{"compound": "CsInO2", "space_group": "I-42d, #122", "method": "the relaxation of a second structure type (r2SCAN+rVV10)", "theoretical change of the functional's gap to the α-NaFeO2-type form [eV]": 0.32, "change of volume to the α-NaFeO2-type form [%]": -18.4}
{"compound": "chalcopyrite zinc germanium diphosphide", "space_group": "I-42d, #122", "method": "the relaxation of a second structure type (r2SCAN)", "theoretical change of the functional's gap to the α-NaFeO2-type form [eV]": -1.43, "change of volume to the α-NaFeO2-type form [%]": -17.1}